Simulation summary

[WC] cubic CaZnGe [F-43m, #216], on the lattice of CaZnSn: DOS within ~0.2 eV of EF = 0.114 states/eV per atom
[r²SCAN] LaCaNi4In2 [P-6m2]: intrinsic resistivity at 300 K = 21.7 μΩ·cm
[BLYP] Zn4O3S [I-42m], at 12 GPa: calculated smallest valence-to-conduction band gap at the same k-point = 1.145 eV
[GGA-PBEsol] LaHf2Cd3In6 [C2/m]: frequency of the lowest Γ-point optical mode (negative values denote imaginary frequencies) = 60.51 cm⁻¹
[GGA-PBEsol] Mg3Zn2O5 [C2/m], +0.75% biaxial strain in the (010) plane: ΔE vs. the undeformed cell = 1.159 meV per atom, average of the two in-plane principal stresses (tension taken as positive) = 2.583 GPa
[PET-MAD-S 1.6 (machine-learned potential)] PtGeS [P213]: enthalpy of formation = -0.69 eV/atom
[PET-OMAD-S (machine-learned potential)] tetragonal Ga2AsBi [I-42d, #122]: stiffness matrix element C44 = 36.36 GPa, isotropic Poisson ratio (VRH) = 0.268, longitudinal wave velocity of the polycrystalline aggregate = 3.612 km s⁻¹, isotropic aggregate VS = 2.033 km s⁻¹, Debye characteristic temperature from elastic data = 225.1 K
[r²SCAN+rVV10] alpha-tellurium dioxide, +1.2% uniaxial strain along [100]: calculated band gap Eg = 3.44 eV [experiment: unstrained TeO2 (P41212): optical gap 3.5 eV]